| Formula | Space group | Method | Remark | Net moment [μB/atom] |
|---|---|---|---|---|
| Sb3AsTe2 | P-3m1 | r2SCAN+D4 | - | 0.00 |
| lithium nitride hydride | I4_1/a | HSE06 | - | 0.00 |
| SrCaRu2Al2B | I4mm | r2SCAN | - | 0.00 |
| Ca3Al2Ge2 | Immm | r2SCAN | - | 0.00 |
| ZnBe3Te4 | P6_3mc | r2SCAN+rVV10 | - | 0.00 |
| BiCuSe2 | P-3m1 | r2SCAN+rVV10 | - | 0.00 |
| Ba3Tl2P4 | C2/c | r2SCAN | - | 0.00 |
| Cd2ZnPSCl | Cc | r2SCAN | - | 0.00 |
| TaMoS | P4/nmm | r2SCAN | - | 0.00 |
| titanium(IV) oxide | Cm | r2SCAN | - | 0.00 |
| Mg7OsMo16O56 | P1 | HSE06 | - | 0.00 |
| Ti4VN5 | Immm | r2SCAN | - | 0.00 |
| Ba4Sr2Ti2V3O16 | I4/mmm | r2SCAN | the magnetic order is undecided | 0.11 |
| K3Ba70(BO3)24P23 | P-3m1 | r2SCAN | - | 0.00 |
| NiIr4Ga3 | I4/mmm | r2SCAN | the magnetic order is undecided | 0.21 |
| Li5V12O30 | P2/m | r2SCAN | the magnetic order is undecided | 0.09 |
| FeCo2Pd6 | P-31m | r2SCAN | - | 1.03 |
| copper(I) perrhenate | P2/c | r2SCAN | - | 0.00 |
| W2Pt4Cu | I4/mmm | r2SCAN | - | 0.00 |
| BaCuGa | C2/m | r2SCAN | - | 0.00 |
| mercury pyroantimonate | Fd-3m | r2SCAN | - | 0.00 |
| RuZn3 | I4/mmm | r2SCAN | - | 0.00 |
| Gd3O(CO3)3(OH) | C2 | r2SCAN | the magnetic order is undecided | 0.00 |
| LuInF6 | Pmn21 | r2SCAN | - | 0.00 |